Calculated properties

* BiSbSe2Te (R3m): vdW-DF-cx (remark: doubtful: it includes the strain energy of another functional's geometry) formation energy per atom -0.24 eV per atom
* CeLi2As2 (P-3m1, trigonal): PBE formation energy per atom -0.99 eV per atom
* IrRu5MoW (Amm2, orthorhombic): r2SCAN formation energy per atom -0.15 eV per atom
* MnCoNi6 (P4/mmm): PBEsol formation energy per atom -0.04 eV per atom
* TiZrBa2O6 (Amm2, orthorhombic): PBEsol formation energy per atom -3.30 eV per atom
* WSnTe4 (P-6m2): LDA (remark: doubtful: it includes the strain energy of another functional's geometry) formation energy per atom 0.03 eV per atom
* Zn4ZrSrSi4 (P4mm, tetragonal): PBE formation energy per atom -0.12 eV per atom
* VTaO5 (Pmn2_1, orthorhombic): PBE formation energy per atom -2.55 eV per atom
* NbSiC2 (P3m1): rSCAN (remark: doubtful: it includes the strain energy of another functional's geometry) formation energy per atom -0.02 eV per atom
* ZrSi3C4 (P3m1): MACE-MPA-0 (machine-learned potential) formation energy per atom -0.04 eV per atom
* Zn4CdS5 (R3m, rhombohedral): SCAN (remark: doubtful: it includes the strain energy of another functional's geometry) formation energy per atom -0.90 eV per atom
* Sb4SSe3I4 (Pm): PBEsol+D3(BJ) (remark: doubtful: it includes the strain energy of another functional's geometry) formation energy per atom -0.60 eV per atom
* InSc3N4 (C2/m, monoclinic): PBEsol formation energy per atom -1.50 eV per atom
* 3R-GaSe: PBE+D4 formation energy per atom -0.54 eV per atom; vs expt.: GaSe (phase not stated): formation enthalpy = -35 kcal/mol (298 K, combustion calorimetry)
* wurtzite SiGe (P6_3mc, hexagonal): optB86b-vdW (remark: doubtful: it includes the strain energy of another functional's geometry) formation energy per atom 0.04 eV per atom
* Al4Ga3As7 (R3m, rhombohedral), R3m configuration, 14% heteroatomic pairs: PBE formation energy per atom -0.43 eV per atom
* Zn2Ti (I4/mmm, tetragonal): LDA (remark: doubtful: it includes the strain energy of another functional's geometry) formation energy per atom -0.22 eV per atom
* InScYN3 (P3m1, trigonal): LDA formation energy per atom -1.66 eV per atom
* ZnCaMgO3 (P3m1, trigonal): PBE (remark: doubtful: it includes the strain energy of another functional's geometry) formation energy per atom -2.21 eV per atom
* SnHfO4 (I4_1/a, tetragonal): PBE (remark: doubtful: it includes the strain energy of another functional's geometry) formation energy per atom -2.43 eV per atom
* TiZrO4 (C2, monoclinic): PBEsol formation energy per atom -3.12 eV per atom; vs expt.: TiZrO4 (Pbcn): formation enthalpy = -2024.1 kJ/mol (298 K)
* Al12MoNbTi2 (P4/mmm, tetragonal): PET-OMat-S (machine-learned potential) formation energy per atom -0.38 eV per atom
* Sn4Ag3Pt (P2/m, monoclinic): rVV10 (remark: doubtful: it includes the strain energy of another functional's geometry) formation energy per atom -0.06 eV per atom
* BiSbS3 (C2, monoclinic): PBE formation energy per atom -0.24 eV per atom
* FeBi2AlO6 (R3, rhombohedral): PBE formation energy per atom -1.51 eV per atom
* V2MnCrO7 (C2, monoclinic): r2SCAN (remark: doubtful: it includes the strain energy of another functional's geometry) formation energy per atom -2.48 eV per atom
* InY5N6 (C2/m, monoclinic): LDA formation energy per atom -1.80 eV per atom
* GaIn3As4 (R3m, rhombohedral): PBEsol (remark: doubtful: it includes the strain energy of another functional's geometry) formation energy per atom -0.19 eV per atom
* Ni2CrB3 (Amm2, orthorhombic): MACE-MPA-0 (machine-learned potential) formation energy per atom -0.26 eV per atom
* K2P4S7 (C2/c): r2SCAN formation energy per atom -0.52 eV per atom
* GeSnO3 (Pm-3m, cubic): r2SCAN formation energy per atom -1.10 eV per atom
* Sn2CSi5 (Cmm2, orthorhombic): r2SCAN formation energy per atom 0.35 eV per atom